At the HSE06 level, Co3Cu5 (space group P4/mmm) shows a density of states within about 0.2 eV of the Fermi energy of 0.341 states/eV per atom, a DOS spin polarization near EF of -33.24 % and a largest on-site spin moment of 2.161 μ_B.
At the r²SCAN level, Ga3BN2P2 (space group P3m1) (at 12 gigapascals) shows a density of states within about 0.2 eV of the Fermi energy of 0.091 states/eV per atom.
According to r²SCAN, Hf2Nb2B3 (space group C2/m) (lattice fixed to that of Hf2Nb2C3) has a density of states within about 0.2 eV of the Fermi energy of 0.423 states/eV per atom.
At the LDA level, hcp copper shows a density of states within about 0.2 eV of the Fermi energy of 0.315 states/eV per atom and a mean magnitude of the group velocity on the Fermi surface of 9.698 10⁵ m/s.